Simulation summary

[transition-state theory on optB88-vdW//r²SCAN+rVV10] amorphous Si3N4 with 4.3 NH2 and 4.3 NH per nm², reaction N-H* + MoCl5 → N-MoCl4* + HCl at a full inhibitor layer of benzoic acid (bound by PhCOOH + NH2* → C7H5O2* + NH3; 4.3 per nm²), 1.16 nm² cell, gas at 10 Pa (remark: not checked against measurements; a higher saddle may lie on the way; an unconfirmed saddle; its edge-sharing tetrahedra may be unusually reactive; one patch of a glass that a learned potential made; the slab has a lower form; with estimated vibrations): Arrhenius parameter E_a for the rate constant from the adsorbed state at 400 °C = 2.58 eV, base-10 logarithm of the unimolecular rate constant from the adsorbed state in s⁻¹ at 400 °C = -8.6, log10 of the fraction of impinging molecules that react at 400 °C = -20.1
[transition-state theory on HSE06-D3(BJ)//r²SCAN+rVV10] dried a-SiO₂ with strained, exposed Si sites and 1.4 free OH/nm², reaction SiH4 → SiH3* + H* (opening one of the surface's Si-O bonds), 10 Pa gas pressure, 1.45 nm² cell (remark: r2SCAN+rVV10 missed its lab check on sticking probabilities; one patch of a glass that a learned potential made; the slab has a lower form): Arrhenius parameter E_a for the rate constant from the adsorbed state at 250 °C = 0.39 eV, base-10 logarithm of the unimolecular rate constant from the adsorbed state in s⁻¹ at 250 °C = 7.2, base-10 logarithm of the reverse rate coefficient in s⁻¹ at 250 °C = -1.3, log10 of the site-normalised forward rate (s⁻¹) at 250 °C, reverse step neglected = 0.7
[transition-state theory on rev-vdW-DF2//r²SCAN+rVV10] clean Co(0001), reaction butanal → C4H7O* + H* (by C-H scission), 10 Pa gas pressure, 0.84 nm² cell (remark: this method missed its lab check on sticking probabilities): Arrhenius parameter E_a for the rate constant from the adsorbed state at 250 °C = 0.03 eV, base-10 logarithm of the unimolecular rate constant from the adsorbed state in s⁻¹ at 250 °C = 12.7, base-10 logarithm of the reverse rate coefficient in s⁻¹ at 250 °C = 8.3, log10 of the fraction of impinging molecules that react at 250 °C = 0.0
[transition-state theory on ωB97M-V//r²SCAN+rVV10] a-TiO₂ (4.1 OH/nm²), reaction O-H* + MoO2Br2 → O-MoO2Br* + HBr, 10 Pa gas pressure, 1.46 nm² cell (remark: r2SCAN+rVV10 missed its lab check on sticking probabilities; a higher saddle may lie on the way; a lower path may exist; one patch of a glass that a learned potential made): Arrhenius parameter E_a for the rate constant from the adsorbed state at 250 °C = 0.48 eV, base-10 logarithm of the unimolecular rate constant from the adsorbed state in s⁻¹ at 250 °C = 8.6, base-10 logarithm of the reverse rate coefficient in s⁻¹ at 250 °C = 9.8, log10 of the fraction of impinging molecules that react at 250 °C = 0.0
[transition-state theory on rev-vdW-DF2//r²SCAN+rVV10] bare Cu(111), reaction [C4H10N]* + Hf(NMe2)4 → NMe2* + [C4H10N]Hf(NMe2)3 (Hf(NMe2)4 = tetrakis(dimethylamido)hafnium) at a full inhibitor layer of butylamine (bound by BuNH2 → C4H10N* + ½ H2; 6.1 per nm²), less one molecule per cell,, 1.48 nm² cell, gas at 10 Pa (remark: not checked against measurements; a higher saddle may lie on the way; an inhibitor lifts off the surface, over an unknown barrier; from a constrained structure, not a true saddle; includes a rearrangement of the surface; the top may be a constrained point on the way into the layer; with estimated vibrations): Arrhenius parameter E_a for the rate constant from the adsorbed state at 250 °C = 1.81 eV, base-10 logarithm of the unimolecular rate constant from the adsorbed state in s⁻¹ at 250 °C = -7.5, base-10 logarithm of the reverse rate coefficient in s⁻¹ at 250 °C = 6.8, log10 of the fraction of impinging molecules that react at 250 °C = -22.6
[transition-state theory on r²SCAN+rVV10] clean (100)-oriented TiN surface, reaction Ru(EtCp)(dmpd) → Ru(EtCp)* + dmpd* (Ru(EtCp)(dmpd) = (2,4-dimethylpentadienyl)(ethylcyclopentadienyl)ruthenium) at a full inhibitor layer of acetylacetone (enol) (bound by Hacac → C5H7O2* + ½ H2; 3.4 per nm²), less one molecule per cell,, 10 Pa gas pressure, 1.78 nm² cell (remark: not checked against measurements; from a constrained structure, not a true saddle; its electronic state is in doubt; with estimated vibrations): Arrhenius parameter E_a for the rate constant from the adsorbed state at 250 °C = 4.93 eV, log10(A / s⁻¹) for the reaction from the adsorbed state at 250 °C = 13.6, base-10 logarithm of the unimolecular rate constant from the adsorbed state in s⁻¹ at 250 °C = -34.0
[transition-state theory on rev-vdW-DF2//r²SCAN+rVV10] hydroxylated monoclinic ZrO₂ (1̄11) surface with a bridging OH density of 4.5 nm⁻², reaction O-H* + MoCl5 → O-MoCl4* + HCl, 10 Pa gas pressure, 1.33 nm² cell (remark: this method missed its lab check on sticking probabilities; a lower path may exist; includes a rearrangement of the surface; with estimated vibrations): Arrhenius parameter E_a for the rate constant from the adsorbed state at 250 °C = 1.07 eV, base-10 logarithm of the unimolecular rate constant from the adsorbed state in s⁻¹ at 250 °C = 2.6
[transition-state theory on rev-vdW-DF2//r²SCAN+rVV10] clean Ru(0001), reaction HfCl4 → HfCl4* (between the inhibitors) at a full inhibitor layer of butanal (bound by butanal → C4H7O* + ½ H2; 3.8 per nm²), 10 Pa gas pressure, 1.57 nm² cell (remark: not checked against measurements; from a constrained structure, not a true saddle; the inhibitors move aside, over an unknown barrier; the top may be a constrained point on the way into the layer; with estimated vibrations): Arrhenius parameter E_a for the rate constant from the adsorbed state at 250 °C = 0.20 eV, base-10 logarithm of the unimolecular rate constant from the adsorbed state in s⁻¹ at 250 °C = 10.1, base-10 logarithm of the reverse rate coefficient in s⁻¹ at 250 °C = -6.7, log10 of the fraction of impinging molecules that react at 250 °C = -3.4